TaIr [Cmcm] was studied in DFT (r2SCAN), where its energy of formation equals -0.65 eV/atom.
Within hybrid DFT (HSE06), MgNi2Ga [P4/mmm] is found to have an energy of formation of -0.35 eV/atom.
Within SCAN+rVV10, GaPS2TeSe [P1] is found to have an energy of formation of -0.34 eV/atom.
Within HSE06+D3(BJ), Hf2NbSe6 [R-3] is found to have an energy of formation of -1.27 eV/atom.
Within DFT (r2SCAN), HfLuB4 [Pmmm] is found to have an energy of formation of -0.92 eV/atom.
NaLi2N9 [C2/m] was studied in SevenNet-l3i5 (machine-learned potential), where its energy of formation equals -0.18 eV/atom.
La2Pt4Zn3Ag [C222] was studied in DFT (r2SCAN), where its energy of formation equals -0.82 eV/atom.
Mg2Au4Se3S5 [P1] was studied in r2SCAN+rVV10 (remark: doubtful: it includes the strain energy of another functional's geometry), where its energy of formation equals -0.51 eV/atom.
Hg6S2Te3Se [Cm] was studied in DFT (LDA) (remark: doubtful: it includes the strain energy of another functional's geometry), where its energy of formation equals -0.16 eV/atom.
Ru2Co3Ag [P4/mmm] was studied in MS2 (remark: doubtful: it includes the strain energy of another functional's geometry), where its energy of formation equals 0.21 eV/atom.
Nb2Se5 [C2/m] was studied in DFT (r2SCAN) (remark: doubtful: it relaxed to a cell whose proportions differ from the given one's by over 8%), where its energy of formation equals -0.60 eV/atom.
Rb2AgBiCl6 [Fm-3m] was studied in DFT (r2SCAN), where its energy of formation equals -1.52 eV/atom.
Within HSE06+D3(BJ), In2SeS [Cm] (remark: doubtful: it includes the strain energy of another functional's geometry) is found to have an energy of formation of -0.64 eV/atom.
BaCaBiTaO6 [Cm] was studied in r2SCAN+rVV10, where its energy of formation equals -2.80 eV/atom.
Ta3W2Mo [P4/mmm] was studied in DFT-PBEsol, where its energy of formation equals -0.13 eV/atom.
Mg4ZnTe5 [I-4m2] was studied in DFT (r2SCAN), where its energy of formation equals -0.95 eV/atom.
Sc3CoRuNi [I4/mmm] was studied in mBEEF, where its energy of formation equals -0.52 eV/atom.
Within DFT (r2SCAN), CaPbF6 [R-3] is found to have an energy of formation of -2.91 eV/atom.
MoRu4Co [R3] was studied in DFT (LDA) (remark: doubtful: it includes the strain energy of another functional's geometry), where its energy of formation equals 0.02 eV/atom.
PtAg5 [Cmmm] was studied in r2SCAN+SOC, where its energy of formation equals 0.00 eV/atom.
Within DFT (LDA), Ba2MgBi2 [Cmc21] (remark: doubtful: it includes the strain energy of another functional's geometry) is found to have an energy of formation of -0.85 eV/atom.
Within DFT-PBEsol, Cu5Ag [P-6m2] is found to have an energy of formation of 0.09 eV/atom.
Within PET-OMat-S (machine-learned potential), MgBe2ZnSe2S2 [P2] is found to have an energy of formation of -0.93 eV/atom.
Within hybrid DFT (HSE06), B2NP [Pmc21] (remark: doubtful: it includes the strain energy of another functional's geometry) is found to have an energy of formation of -0.42 eV/atom.
Within DFT (LDA), PbCd2SSe2 [P-3m1] (remark: doubtful: it includes the strain energy of another functional's geometry) is found to have an energy of formation of -0.49 eV/atom.
ZrNbAl [P63/mmc] was studied in RPA@r2SCAN, where its energy of formation equals -0.33 eV/atom.
Within hybrid DFT (HSE06), IrPt2Cu [Pmmm] is found to have an energy of formation of -0.01 eV/atom.
Within PET-MAD-S 1.6 (machine-learned potential), BaCdAl2Si [Imm2] is found to have an energy of formation of -0.29 eV/atom.
LaRuNAs [P4/nmm] was studied in optB86b-vdW, where its energy of formation equals -0.90 eV/atom.
Within DFT-PBEsol, TaWCoRu5 [Immm] is found to have an energy of formation of -0.10 eV/atom.
Within MACE-MPA-0 (machine-learned potential), WTiS2Se2 [R3m] (remark: doubtful: it includes the strain energy of another functional's geometry) is found to have an energy of formation of -0.85 eV/atom.
Within r2SCAN+D3(BJ), Ag2UO4 [I4/mmm] is found to have an energy of formation of -1.86 eV/atom.